When K2BC3N3 (Fdd2) is calculated with r2SCAN shifted to the HSE06 gap, the refractive index at 589 nm (along a) is 1.89, the refractive index at 589 nm (along b) is 1.71 and the refractive index at 589 nm (along c) is 2.05.

When TlYZnSe3 (Cmcm) is calculated with r2SCAN+rVV10, the mean Bader basin volume (Tl) is 30.1 Å³, the mean Bader basin volume (Y) is 14.9 Å³, the mean Bader basin volume (Zn) is 13.8 Å³ and the mean Bader basin volume (Se) is 33.4 Å³.

We ran r2SCAN+rVV10 on monoclinic CuC4N2H4Cl2 (C2/m) and found that its elastic constant (C46) is -3.0 GPa.

We ran r2SCAN on VW2MoCr (P21/m) and found that its plasma frequency is 5.67 eV, its rms Fermi velocity is 6.34 ×10⁵ m/s, its resistivity times mean free path is 10.3 ×10⁻¹⁶ Ω m², its lowest plasma frequency is 5.46 eV, its highest plasma frequency is 5.81 eV and its resistivity times mean free path along best axis is 10.1 ×10⁻¹⁶ Ω m².